Calculated properties

Q: What does r2SCAN on r2SCAN+rVV10 geometries give for an O atom (in C4H10AlO4; bonded to H and O; accepting an H bond from O, donating an H bond to O) of the adsorbed product of the step O-AlMe(OiPr)* + O3 → O-Al(OiPr)(CH2-OOOH)* (earlier: AlMe2(OiPr) monomer binds at O-H and loses Me as CH4) on (101) surface of α-cristobalite SiO2 with a single-silanol density of 4.9 nm⁻² (areal coverage of 0.61 per square nanometer) (remark: the product may have lower forms)?
A: The ground-state Bader charge of O is -0.68 e.